When InS3Y (P21/m) is calculated with r2SCAN+rVV10, the vibrational free energy (50 K) is 35 meV/atom, the vibrational free energy (100 K) is 30 meV/atom, the vibrational free energy (200 K) is 11 meV/atom, the vibrational free energy (298 K) is -18 meV/atom, the vibrational free energy (600 K) is -149 meV/atom and the vibrational free energy (1000 K) is -383 meV/atom. We ran r²SCAN on Fe6ScSn6 (P6/mmm) and found that its vibrational free energy (50 K) is 29 meV/atom, its vibrational free energy (100 K) is 26 meV/atom, its vibrational free energy (200 K) is 7 meV/atom, its vibrational free energy (298 K) is -23 meV/atom, its vibrational free energy (600 K) is -158 meV/atom and its vibrational free energy (1000 K) is -397 meV/atom. When Mg3O14P2Pb3Te (P321) is calculated with r²SCAN, the vibrational free energy (50 K) is 74 meV/atom, the vibrational free energy (100 K) is 71 meV/atom, the vibrational free energy (200 K) is 58 meV/atom, the vibrational free energy (298 K) is 39 meV/atom, the vibrational free energy (600 K) is -56 meV/atom and the vibrational free energy (1000 K) is -235 meV/atom. When matlockite-type BaBrF is calculated with r2SCAN+rVV10, the vibrational free energy (50 K) is 25 meV/atom, the vibrational free energy (100 K) is 20 meV/atom, the vibrational free energy (200 K) is -4 meV/atom, the vibrational free energy (298 K) is -39 meV/atom, the vibrational free energy (600 K) is -189 meV/atom and the vibrational free energy (1000 K) is -448 meV/atom. When ordered Mg0.5Cd0.5Te0.75Se0.25 (C2) is calculated with r2SCAN+rVV10, the vibrational free energy (50 K) is 24 meV/atom, the vibrational free energy (100 K) is 17 meV/atom, the vibrational free energy (200 K) is -9 meV/atom, the vibrational free energy (298 K) is -47 meV/atom, the vibrational free energy (600 K) is -206 meV/atom and the vibrational free energy (1000 K) is -477 meV/atom. We ran r²SCAN on double perovskite IrLa2NaO6 and found that its vibrational free energy (50 K) is 57 meV/atom, its vibrational free energy (100 K) is 55 meV/atom, its vibrational free energy (200 K) is 43 meV/atom, its vibrational free energy (298 K) is 23 meV/atom, its vibrational free energy (600 K) is -75 meV/atom and its vibrational free energy (1000 K) is -262 meV/atom. We ran r²SCAN on Mg2P2Zn (P3m1) and found that its vibrational free energy (50 K) is 40 meV/atom, its vibrational free energy (100 K) is 37 meV/atom, its vibrational free energy (200 K) is 23 meV/atom, its vibrational free energy (298 K) is -2 meV/atom, its vibrational free energy (600 K) is -118 meV/atom and its vibrational free energy (1000 K) is -332 meV/atom. We ran r2SCAN+U+rVV10 on vivianite-type Ni3(PO4)2·8H2O and found that its vibrational free energy (50 K) is 185 meV/atom, its vibrational free energy (100 K) is 184 meV/atom, its vibrational free energy (200 K) is 180 meV/atom, its vibrational free energy (298 K) is 170 meV/atom, its vibrational free energy (600 K) is 118 meV/atom and its vibrational free energy (1000 K) is 7 meV/atom. We ran r2SCAN+rVV10 on ordered Cs0.5Rb0.5CaBi (P4mm) and found that its vibrational free energy (50 K) is 14 meV/atom, its vibrational free energy (100 K) is 4 meV/atom, its vibrational free energy (200 K) is -31 meV/atom, its vibrational free energy (298 K) is -77 meV/atom, its vibrational free energy (600 K) is -266 meV/atom and its vibrational free energy (1000 K) is -575 meV/atom. When BiB3O6 (Pca21) is calculated with r²SCAN, the vibrational free energy (50 K) is 113 meV/atom, the vibrational free energy (100 K) is 112 meV/atom, the vibrational free energy (200 K) is 107 meV/atom, the vibrational free energy (298 K) is 97 meV/atom, the vibrational free energy (600 K) is 40 meV/atom and the vibrational free energy (1000 K) is -83 meV/atom. When I8Sr3Tl2 (C2/m) is calculated with r2SCAN+rVV10, the vibrational free energy (50 K) is 9 meV/atom, the vibrational free energy (100 K) is -4 meV/atom, the vibrational free energy (200 K) is -46 meV/atom, the vibrational free energy (298 K) is -99 meV/atom, the vibrational free energy (600 K) is -309 meV/atom and the vibrational free energy (1000 K) is -648 meV/atom. We ran r²SCAN on dissakisite-(La) (Al2CaHLaMgO13Si3) and found that its vibrational free energy (50 K) is 98 meV/atom, its vibrational free energy (100 K) is 97 meV/atom, its vibrational free energy (200 K) is 91 meV/atom, its vibrational free energy (298 K) is 80 meV/atom, its vibrational free energy (600 K) is 14 meV/atom and its vibrational free energy (1000 K) is -125 meV/atom. When AgGaSeTe (I212121) is calculated with r2SCAN+rVV10, the vibrational free energy (50 K) is 22 meV/atom, the vibrational free energy (100 K) is 14 meV/atom, the vibrational free energy (200 K) is -14 meV/atom, the vibrational free energy (298 K) is -53 meV/atom, the vibrational free energy (600 K) is -218 meV/atom and the vibrational free energy (1000 K) is -495 meV/atom. We ran r2SCAN+rVV10 on Br5Rb3Zn (Pnma) and found that its vibrational free energy (50 K) is 14 meV/atom, its vibrational free energy (100 K) is 4 meV/atom, its vibrational free energy (200 K) is -32 meV/atom, its vibrational free energy (298 K) is -79 meV/atom, its vibrational free energy (600 K) is -269 meV/atom and its vibrational free energy (1000 K) is -581 meV/atom. We ran r2SCAN+rVV10 on BeHg2Te3 (Cmc21) and found that its vibrational free energy (50 K) is 25 meV/atom, its vibrational free energy (100 K) is 16 meV/atom, its vibrational free energy (200 K) is -14 meV/atom, its vibrational free energy (298 K) is -55 meV/atom, its vibrational free energy (600 K) is -223 meV/atom and its vibrational free energy (1000 K) is -505 meV/atom. When MgHg2S3 (Imm2) is calculated with r2SCAN+rVV10, the vibrational free energy (50 K) is 32 meV/atom, the vibrational free energy (100 K) is 25 meV/atom, the vibrational free energy (200 K) is 1 meV/atom, the vibrational free energy (298 K) is -34 meV/atom, the vibrational free energy (600 K) is -182 meV/atom and the vibrational free energy (1000 K) is -438 meV/atom.